DFT results

| Compound | Symmetry | System | Functional | Result |
|---|---|---|---|---|
| germanium | Fd-3m | ordered alloy formed by replacing 1 out of every 16 Ge atoms with Ga, charge-neutral Ge$_{15}$Ga cell with F-43m symmetry, sheared on the (111) plane in the [11-2] direction, remaining stresses relaxed to zero | r2SCAN meta-GGA | true shear stress τ at γ = 1.4% 0.48 GPa; true shear stress τ at γ = 3.5% 1.23 GPa; true shear stress τ at γ = 7% 2.35 GPa; true shear stress τ at γ = 10.5% 3.44 GPa; true shear stress τ at γ = 14% 4.39 GPa; true shear stress τ at γ = 17.5% 5.21 GPa |
| trinickel silicide | Pm-3m | Cu₃Au-type, simple shear on the (111) plane in the [11-2] direction, other stress components relaxed | GGA-PBEsol | true shear stress τ at γ = 1.4% 1.36 GPa; true shear stress τ at γ = 3.5% 3.24 GPa |
| scandium trialuminide | Pm-3m | L1_2, 2 GPa constant triaxial tension, shear in the [11-2] direction on the (111) plane, other stress components relaxed, stress and strain referenced to the state under hydrostatic tension | RPBE | true shear stress τ at γ = 1.4% 0.91 GPa; true shear stress τ at γ = 3.5% 2.18 GPa; true shear stress τ at γ = 7% 3.88 GPa; true shear stress τ at γ = 10.5% 4.66 GPa; true shear stress τ at γ = 12.2% 4.69 GPa; true shear stress τ at γ = 14% 4.80 GPa |
| elemental ruthenium | Fm-3m | (111)[11-2] shear at a constant hydrostatic pressure of 4 GPa, other stress components relaxed, stress and strain relative to the hydrostatic state | r2SCAN meta-GGA | true shear stress τ at γ = 1.4% 2.19 GPa; true shear stress τ at γ = 3.5% 5.34 GPa; true shear stress τ at γ = 7% 10.8 GPa |
| pentatungsten trisilicide | I4/mcm | W$_5$Si$_3$-type phase, under pure shear stress on (110) along [001] | RPBE | true shear stress τ at γ = 17.5% 12.1 GPa; true shear stress τ at γ = 21% 13.3 GPa; true shear stress τ at γ = 24.5% 14.4 GPa; true shear stress τ at γ = 25.6% 14.5 GPa; true shear stress τ at γ = 26.2% 14.4 GPa; true shear stress τ at γ = 27.1% 14.2 GPa |
| molybdenum monophosphide | P-6m2 | WC-type phase, under pure shear stress on (10-10) along [-12-10] | GGA-PBEsol | true shear stress τ at γ = 19.6% 15.4 GPa; true shear stress τ at γ = 21% 15.3 GPa; true shear stress τ at γ = 22.8% 14.7 GPa; true shear stress τ at γ = 24.5% 13.8 GPa |
| iridium monosilicide | Pnma | MnP-type phase, lattice parameters b < a < c, shear deformation in the (100)[010] system with relaxation of the other stresses | RPBE | true shear stress τ at γ = 21% 8.01 GPa; true shear stress τ at γ = 24.5% 7.85 GPa |
| Ni$_3$Sn$_4$ | C2/m | Ni3Sn4-type structure, axes b < c < a, β = 105°, in shear on (001) along [010], other stresses relaxed | RPBE | true shear stress τ at γ = 17% 7.29 GPa; true shear stress τ at γ = 17.5% 7.29 GPa; true shear stress τ at γ = 17.9% 7.11 GPa; true shear stress τ at γ = 18.4% 3.42 GPa; true shear stress τ at γ = 19.2% 2.77 GPa; true shear stress τ at γ = 21% 1.89 GPa |